When neutral Si on the Ir site (Si_Ir) in tetragonal IrLaPSi (P4/nmm) (32-atom cell, μi = μi(pure element)) is calculated with PET-MAD-S 1.6 (machine-learned potential), the formation energy is 2.5 eV. We ran HSE06 on substitutional Re on the vanadium site (Re_V) in scheelite-type O4ScV (on 1 of 8 sublattice sites) and found that its unit-cell edge length a is 4.859 Å, its lattice parameter c is 10.62 Å, its mean dopant–neighbour distance over the 4 closest atoms is 1.844 Å and its atomic volume change ΔΩ/Ω0 is 0.656 %. When orthorhombic Cu5Pt6Sb (Immm) is calculated with HSE03, the computed electronic band gap is 0.0 eV. When the (110) tetragonal AlCo2Ir surface (P4/mmm) (3.7-Å-thick slab) is calculated with r²SCAN+rVV10, the E_vac − EF is 4.6 eV. We ran r2SCAN on the (010) monoclinic CuGa2Sc2 surface (C2/m) (8.2-Å-thick slab) and found that its surface energy γ is 1.7 J m-2. When neutral Ir on the Ga site (Ir_Ga) in cubic CoGa2Ir (Fm-3m) (32-atom cell, μi = μi(pure element)) is calculated with r2SCAN, the formation energy is 1.5 eV. When PdNiIn4 (Fmmm) is calculated with MS-B86bl, the DOS within ~0.4 eV of EF is 0.450 states/eV per atom. When the (110) cubic CdSe surface (F-43m) (10.8-Å-thick slab) is calculated with r²SCAN+rVV10, the conduction band minimum below the vacuum level is 4.4 eV. In the lab, CdSe (P63mc) shows an electron affinity of 4.95 eV (approximate value). We ran LDA on a neutral missing Ti atom (v_Ti) in E-phase NiSiTi (periodic cell with 24 atoms) and found that its DOS within ~0.4 eV of EF is 0.703 states/eV per atom. When the (110) tetragonal BiTaTi2 surface (P4/mmm) (9.8-Å-thick slab) is calculated with r2SCAN, the surface energy γ is 1.3 J m-2. When a neutral missing In atom (v_In) (site 4 of 4) in trigonal In4SSe3 (P3m1) (32-atom cell, μi = μi(pure element)) is calculated with PET-OMat-S+D3(BJ) (machine-learned potential), the formation energy is 2.6 eV. We ran optB88-vdW on monoclinic Cu2LaS2Te2Y (Pc) (remark: doubtful: it includes the strain energy of another functional's geometry) and found that its formation energy from the elements is -1.3 eV/atom. When monoclinic Sb2Te3 (C2/m) is calculated with LDA (remark: doubtful: the gap is so narrow that the bands may be crossed or inverted), the computed electronic band gap is 0.1 eV. In the lab, Sb2Te3 (rhombohedral, R-3m) shows a band gap of 0.3 eV. We ran MACE-MPA-0 (machine-learned potential) on substitutional Fe on the Mn site (Fe_Mn) in tetragonal Ag3MnSe4 (I-42m) (on 1 of 4 sublattice sites) and found that its substitution energy is 0.7 eV. We ran r2SCAN on the (100) tetragonal As2NiSrTi surface (I-4m2) (3.9-Å-thick slab) and found that its surface energy γ is 1.0 J m-2. When substitutional Pb on the Ga site (Pb_Ga) (site 1 of 3) in orthorhombic Ga4NiSr2Zn3 (C222) (on 1 of 12 sublattice sites) is calculated with WC, the DOS within ~0.4 eV of EF is 0.471 states/eV per atom. We ran r2SCAN on rhombohedral C16GeMg16N31 (R3m) and found that its unit-cell edge length a is 13.23 Å and its lattice parameter c is 14.26 Å. When the (10-10) hexagonal CuIn3Ir2Mg3 surface (P-62m) (19.8-Å-thick slab) is calculated with HSE06 (remark: doubtful), the DOS within ~0.2 eV of EF is 0.351 states/eV per atom. When monoclinic CoO4V (C2/m) is calculated with PBEsol, the formation energy from the elements is -1.8 eV/atom. We ran HSE06 on a neutral Ni self-interstitial (Ni_i) in rhombohedral Co4NiSi9W (R3m) (periodic cell with 45 atoms) and found that its DOS within ~0.4 eV of EF is 0.226 states/eV per atom. We ran SevenNet-l3i5 (machine-learned potential) on the (010) surface of Ca3Pt4Ga2 (C2/m) (8.5 Å film) and found that its surface energy γ is 0.9 J m-2. We ran PBEsol on a neutral B interstitial in BaBAsO5 (P3121) (24-atom cell) and found that its computed max. energy gap near EF is 2.251 eV and its computed HOMO-LUMO energy gap ΔEHL is 0.578 eV. When a neutral missing Co atom (v_Co) (next to 1 Al, 4 Co and 7 Cu) in monoclinic AlCo4Cu7 (Cm) (36-atom cell, μi = μi(pure element)) is calculated with optPBE-vdW (remark: doubtful: it includes the strain energy of another functional's geometry), the formation energy is 0.8 eV. When substitutional In on the Zn site (In_Zn) (site 5 of 7) in trigonal CdTe8Zn7 (P3m1) (on 1 of 21 sublattice sites) is calculated with r2SCAN (remark: doubtful), the total magnetic moment per cell is 0.250 μB and the largest single-site spin moment (m_max) is 0.065 μB.